[r2SCAN] diamond cubic Si (Fd-3m), N on Si's site next to S on Si's site, charge +1, C3v symmetry, local vibrational mode: the only one, 2-fold degenerate: proportion of the vibrational mode's kinetic energy localised on the nitrogen of the defect = 0.79, squared amplitude of the normalised mass-weighted eigenvector on a Si atom 1.83 Å from the defect N, larger of 2 such values = 0.07, squared amplitude of the normalised mass-weighted eigenvector on a Si atom 1.83 Å from the defect N, smaller of 2 such values = 0.07, mode KE fraction on one Si (1.84 Å from defect N) = 0.07
[r2SCAN on HSE06 geometries] ferroelectric orthorhombic HfO2, O vacancy neighboring a C atom occupying an O lattice site, charge -1, spin 1/2, on the O site with 3 Hf at a mean 2.10 Å and the O site with 4 Hf at a mean 2.18 Å, about C1 symmetry, nucleus: O with 3 Hf at 2.05 to 2.17 Å, 3.74 Å from the atom with the most spin (remark: this charge is never the stable one; the electron may be partly the host's own; in a test radical the isotropic part was over 25% off the all-electron value): ¹⁷O Fermi contact term = -10.5 MHz, ¹⁷O anisotropic hfi parameter (A∥ − a)/2 = -2.92 MHz
[PBEsol] symmetrical tilt grain boundary (11-24)[1-100] in hcp osmium (remark: not checked against measurements): ideal work of separation = 6.20 J m⁻²
[PBEsol on r2SCAN+rVV10 geometries] rutile phase of TiO2, (111)-oriented film under 0% epitaxial strain, P42/mnm symmetry, axes of the ideal rutile cell, a ≤ b (remark: not checked against measurements): mean Born dynamical charge of titanium in the a direction = 6.29 e, mean Born charge of titanium in the b direction = 6.29 e, average Born effective charge of Ti along the c axis = 7.65 e, mean Born dynamical charge of oxygen in the a direction = -3.14 e, mean Born charge of oxygen in the b direction = -3.14 e, average Born effective charge of O along the c axis = -3.83 e